Calculated properties

Ti2WHf3 [P4/mmm, No. 123]
functional: HSE06
D(E) averaged from about 0.2 eV below to about 0.2 eV above E_F: 1.274 states/eV per atom

HfVMoGa4 [I-4m2, No. 119]
functional: MS0
D(E) averaged from about 0.2 eV below to about 0.2 eV above E_F: 0.495 states/eV per atom

Mg3TiRh4 [P4/mmm, No. 123], uniaxial strain ε = +2.4% along [001]
functional: PBEsol
D(E) averaged from about 0.2 eV below to about 0.2 eV above E_F: 0.387 states/eV per atom
σ (uniaxial, tension positive): 3.257 GPa

lanthanum ferrite [P4/mbm, No. 127]
functional: LAK
D(E) averaged from about 0.2 eV below to about 0.2 eV above E_F: 0.096 states/eV per atom
spin polarization near the Fermi level: -7.07 %
highest spin magnetic moment among all atomic sites: 4.185 μ_B
measured: LaFeO3 (Pnma): ordered moment 4.6 μB (for Fe)

Mn2IrCo2PdGa2 [P-4m2, No. 115], under biaxial strain of +2.4% in the (001) plane
functional: r2SCAN
D(E) averaged from about 0.2 eV below to about 0.2 eV above E_F: 0.365 states/eV per atom
spin polarization near the Fermi level: 9.87 %
highest spin magnetic moment among all atomic sites: 3.605 μ_B
elastic strain energy: 9.672 meV atom⁻¹
average in-plane normal stress (+ tensile, − compressive): 4.983 GPa

Au4Zn5 [I4/mmm]
functional: r2SCAN
D(E) averaged from about 0.2 eV below to about 0.2 eV above E_F: 0.214 states/eV per atom

Pt2PdSe6 [P-31m, No. 162], +0.75% shear, axes [11-20] and [1-100]
functional: r2SCAN+D3(BJ)-ATM
D(E) averaged from about 0.2 eV below to about 0.2 eV above E_F: 0.237 states/eV per atom
elastic strain energy: 0.203 meV atom⁻¹
shear stress: 0.421 GPa

ScBiRu2O6 [C2/m]
functional: r2SCAN
D(E) averaged from about 0.2 eV below to about 0.2 eV above E_F: 0.535 states/eV per atom

Hf4CdC2As [P-6m2, No. 187]
functional: vdW-DF3-opt2
D(E) averaged from about 0.2 eV below to about 0.2 eV above E_F: 0.516 states/eV per atom

TiWMn [I4mm, No. 107], under biaxial strain of +2% in the (110) plane
functional: SCAN
D(E) averaged from about 0.2 eV below to about 0.2 eV above E_F: 0.417 states/eV per atom
Fermi-surface average of v_F: 5.268 10⁵ m/s

FePt6Zn [P4/mmm, No. 123]
functional: LDA
D(E) averaged from about 0.2 eV below to about 0.2 eV above E_F: 0.789 states/eV per atom
spin polarization near the Fermi level: -3.62 %
highest spin magnetic moment among all atomic sites: 3.139 μ_B

Ge3S2Te4 [P3m1], at 1 GPa
functional: r2SCAN+rVV10
D(E) averaged from about 0.2 eV below to about 0.2 eV above E_F: 0.604 states/eV per atom